First-principles data

Calculations on nonstoichiometric perovskite SrTiO3 missing 1 Sr and 1 O per 8-formula-unit supercell (energetically preferred among sampled configurations, mechanically free) with r²SCAN+rVV10 (remark: not checked against measurements) yield an energy relative to 0.875 perovskite SrTiO3 + 0.125 rutile TiO2 of 336.4 meV per formula unit.